Calculated properties

Formula & Space group & Case & Method & Remark & ⁷³Ge isotropic HF parameter a [MHz] & b(⁷³Ge) (hyperfine tensor with A∥ = a + 2b) [MHz] \\
\hline
diamond-cubic Ge & Fd-3m & point defect Mg_{Ge}, at the measured lattice, charge -1, spin 1/2, about Cs symmetry, nucleus: Ge with 4 Ge at 2.45 Å, 3.88 Å from the atom with the most spin, mean of 2 alike & HSE06 & not fully relaxed; probably depends on the cell's size; sensitive to the k-mesh; the isotropic part lacks core polarization & -2.26 & -2.33 \\